Computed values

crystal  space group  case  method  remark  smallest-magnitude principal value of the ²⁹Si hyperfine tensor [MHz]  intermediate-magnitude principal value of the ²⁹Si hyperfine tensor [MHz]  ²⁹Si principal hyperfine coupling constant of largest magnitude [MHz]
silicon-I  -  point defect Caᵢ, charge 0, spin 1, about C3v symmetry, nucleus: Si with 4 Si at 2.35 to 2.36 Å, 5.97 Å from the atom with the most spin, mean of 6 alike  DFT-HSE06  probably depends on the cell's size; the isotropic part lacks core polarization  -10.1  -10.2  -10.8
4H-silicon carbide  P6₃mc  nearest-neighbor Ti_Si–Nᵢ pair, 4H polytype, charge 0, spin 1/2, on the quasi-cubic site of Si, about Cs symmetry, nucleus: Si with 4 C at 1.85 to 1.90 Å, 4.14 Å from the atom with the most spin, mean of 2 alike  DFT-HSE06  the isotropic part lacks core polarization  -7.59  -7.76  -12.2